Simulation summary

When HfTa2Si2 (P4/mbm) is calculated with LAK (remark: doubtful: it includes the strain energy of another functional's geometry), the energy of formation is -0.65 eV per atom.
We ran rev-vdW-DF2 on the PbSn4SeTe4 (100) surface (I4/mmm) (4.4 Å slab) (remark: doubtful: it includes the strain energy of another functional's geometry) and found that its surface energy is 0.31 J/m².
When Pt substituting for Ag in Au5Ag (P4/mmm) (site fraction 1/4) is calculated with optPBE-vdW, the density of states within about 0.4 eV of the Fermi level is 0.302 states/eV per atom.
We ran LDA on a neutral Ge-on-Bi antisite (5-fold site) in Ba2GeBi5 (I4mm) (periodic cell with 32 atoms) (remark: doubtful: the cells may differ in a second way, such as a distortion that only some of them made, so their differences needn't come from the stated change) and found that its density of states within about 0.4 eV of the Fermi level is 0.486 states/eV per atom.
When the SrPt2CuSi2 (10-10) surface (P-3m1) (7.2 Å slab) is calculated with r2SCAN, the mean distance to the nearest neighbour is 2.482 Å, the distance between the film's outermost nuclei is 5.694 Å and the shortest distance between two atoms is 2.254 Å.
When a neutral Sn-on-Ti antisite in a sheet of ZrTiSnS6 (periodic cell with 36 atoms) is calculated with r2SCAN (remark: doubtful), the calculated widest gap near the Fermi level is 1.006 eV and the calculated gap between filled and empty levels is 1.006 eV.
We ran r2SCAN on P substituting for S in BaAg2SiSTe3 (P1) (1 in 4) (remark: doubtful: it includes the strain energy of another functional's geometry) and found that its substitution energy is 1.74 eV.
We ran PBEsol on Ni substituting for Cu (next to 1 Co, 1 Cu and 6 Sn) in CoAu2Cu3Sn6 (P3m1) (site fraction 1/9) and found that its substitution energy is -0.44 eV.
We ran N12 on Hf3TaMn2Au18 (I4mm) (remark: doubtful: it includes the strain energy of another functional's geometry) and found that its energy of formation is 0.01 eV per atom.
We ran PBEsol+DMFT on a (001) slab of Ta2W3 (film thickness ~8 Å, {100}-oriented with respect to the parent cubic axes, Nb in place of the outermost W) and found that its largest lasting moment of a d shell in the paramagnet is 0.255 μB, its largest instantaneous moment of a d shell is 1.819 μB and its mass enhancement of the quasiparticles is 1.133.
When the AlSiP3 (001) surface (Pnma) (6.1 Å slab) is calculated with WC, the ionization potential is 5.07 eV.
When Y3SnTe2 (C2/c) is calculated with GAM, the density of states within about 0.4 eV of the Fermi level is 0.339 states/eV per atom.
We ran r2SCAN on Nb4B2SnGe (P-6m2) and found that its volume is 15.7 Å³ per atom.
When the Co2Sb3 (10-11) surface (R-3c) (5.2 Å slab) is calculated with LDA, the density of states within about 0.2 eV of the Fermi level is 1.171 states/eV per atom.
We ran HSE06+D3(BJ) on Nb2MoWSe8 (Pm) (remark: doubtful: it includes the strain energy of another functional's geometry) and found that its energy of mixing from NbMoSe4 and NbWSe4 in the R3m structure is -1.418 meV/atom.
We ran r2SCAN on a neutral Cu vacancy in Pd5Au2Cu (I4/mmm) (32-atom cell) and found that its density of states within about 0.4 eV of the Fermi level is 1.029 states/eV per atom.